r²SCAN predicts that CrMnNi4 [Amm2] (remark: doubtful: it includes the strain energy of another functional's geometry) has an energy relative to the composition-weighted average of CrNi5 and CrMn5 in their Amm2 forms of -109.3 meV/atom.